* BaLaRh4 (F-43m), (100) surface: DFT (r2SCAN) surface formation energy 0.92 J/m²
* orthorhombic CsMgSbTe3 (No. 36), (130)-oriented surface: r²SCAN+rVV10 (remark: perhaps lowered by a distortion) surface formation energy 0.29 J/m²
* R-phase BiFeO3, (01-12)-oriented surface: r²SCAN+U surface formation energy 0.72 J/m²
* monoclinic AgSbS2 (No. 15), (111)-oriented surface: r²SCAN+rVV10 surface formation energy 0.44 J/m²